Computed values

| Formula | Symmetry | Case | Theory | Remark | Result |
|---|---|---|---|---|---|
| trigonal ordered Sn0.3125Ge0.3125Si0.375 | P3m1 | Sb-for-Ge substitution (site 5 of 5), substituted fraction x = 1/15 | DFT-HSE06 | doubtful | total spin moment m_s of the cell 1 μ_B |
| CdAs2 | I4122 | Pb substituting for As, 1 in 16 | LAK | - | total spin moment m_s of the cell 1 μ_B; highest spin moment of any atom 0.357 μ_B |
| cubic Co1 Ge1 Li1 Zr1 | F-43m | neutral antisite Co on the Li sublattice, supercell size: 32 atoms | TM | - | total spin moment m_s of the cell 2 μ_B; highest spin moment of any atom 1.431 μ_B |
| chalcopyrite AgAlS2 | - | Mo-for-Al substitution, substituted fraction x = 1/10 | BLYP | - | total spin moment m_s of the cell 0.999 μ_B; highest spin moment of any atom 0.691 μ_B |
| CaCrF6 | R-3 | Zn substituting for Ca, 1 in 4 | r2SCAN+rVV10 | - | total spin moment m_s of the cell 8 μ_B; highest spin moment of any atom 1.720 μ_B |
| tetragonal Ge1 S2 | I-42d | Ir-for-Ge substitution, dopant: Ir, 6.25% | DFT-r2SCAN | - | total spin moment m_s of the cell 1 μ_B; highest spin moment of any atom 0.403 μ_B |
| NaAl11N12 | P1 | middle pair | DFT-r2SCAN | doubtful | total spin moment m_s of the cell 4 μ_B |
| Ruddlesden-Popper Ba2ZrO4 | - | Lu-for-Ba substitution, substituted fraction x = 1/10 | DFT-r2SCAN | doubtful | total spin moment m_s of the cell 0.111 μ_B; highest spin moment of any atom 0.010 μ_B |
| orthorhombic BeSiN2 | - | Cr-for-Si substitution, substituted fraction x = 1/8 | r2SCAN+rVV10 | - | total spin moment m_s of the cell 2 μ_B; highest spin moment of any atom 1.680 μ_B |
| trigonal Cs2 H6 Li1 Mn1 | P-3 | neutral He at an interstitial site, supercell size: 30 atoms | DFT-PBEsol | - | total spin moment m_s of the cell 6 μ_B; highest spin moment of any atom 2.048 μ_B |
| monoclinic B2 F8 V1 | C2/m | neutral interstitial F, supercell size: 33 atoms | LDA+U | - | total spin moment m_s of the cell 8 μ_B; highest spin moment of any atom 2.770 μ_B |
| CuCrO2 | Cmcm | Pb substituting for Cu, 1 in 8 | MS1 | doubtful | total spin moment m_s of the cell 0.000 μ_B; highest spin moment of any atom 2.756 μ_B |
| trigonal Bi1 Ga1 H1 Rb1 | P3m1 | neutral Bi-site vacancy, supercell size: 36 atoms | DFT-r2SCAN | doubtful | total spin moment m_s of the cell 0.500 μ_B; highest spin moment of any atom 0.010 μ_B |
| monoclinic Cu2SiS3 | - | vanadium-for-Si substitution, substituted fraction x = 1/6 | SOGGA | - | total spin moment m_s of the cell 0.997 μ_B; highest spin moment of any atom 1.139 μ_B |
| monoclinic Bi2 O4 Sr1 | C2/m | Rh-for-Bi substitution (site 2 of 2), substituted fraction x = 1/8 | r2SCAN+D3(BJ) | - | total spin moment m_s of the cell 2 μ_B |
| chalcopyrite MgSiAs2 | - | Fe-for-Si substitution, substituted fraction x = 1/8 | MS-PBEl | - | total spin moment m_s of the cell 4 μ_B; highest spin moment of any atom 3.236 μ_B |
| trigonal Ba1 Cr1 F6 In1 | P3m1 | Cd-for-In substitution, substituted fraction x = 1/6 | r2SCAN+rVV10 | - | total spin moment m_s of the cell 19 μ_B; highest spin moment of any atom 2.542 μ_B |
| BiGaO3 | Cm | neutral Bi vacancy, 30-atom cell | DFT-PBEsol | - | total spin moment m_s of the cell 1 μ_B; highest spin moment of any atom 0.186 μ_B |
| Cl2 Pd1 | - | neutral Cl-site vacancy in a sheet, supercell size: 36 atoms | r2SCAN+rVV10 | - | total spin moment m_s of the cell 1 μ_B; highest spin moment of any atom 0.636 μ_B |
| monoclinic B2 F8 Sr1 | C2/m | Zn-for-B substitution, substituted fraction x = 1/8 | DFT-r2SCAN | - | total spin moment m_s of the cell 1 μ_B; highest spin moment of any atom 0.217 μ_B |
| triclinic O12 Y4 Zr3 | P-1 | P-for-O substitution (site 1 of 6), substituted fraction x = 1/24 | DFT-PBEsol | - | total spin moment m_s of the cell 1 μ_B; highest spin moment of any atom 0.365 μ_B |
| monoclinic Al2 B3 N6 Sc1 | Cm | neutral B-site vacancy (site 2 of 3), supercell size: 36 atoms | DFT-r2SCAN | - | total spin moment m_s of the cell 1 μ_B; highest spin moment of any atom 0.419 μ_B |
| triclinic Ag1 Cr2 H4 O10 Sc1 | P-1 | Nb-for-Cr substitution, substituted fraction x = 1/6 | DFT-r2SCAN | - | total spin moment m_s of the cell 1 μ_B; highest spin moment of any atom 0.459 μ_B |
| tetragonal Ca2 H4 Pd1 | I4/mmm | Rh-for-Pd substitution, substituted fraction x = 1/5 | LDA+SOC | doubtful: the moment doesn't fit the electron count, so bands are partly filled on this k-mesh | total spin moment m_s of the cell 0.613 μ_B; highest spin moment of any atom 0.259 μ_B; largest absolute orbital contribution to an atom's magnetic moment 0.145 μ_B |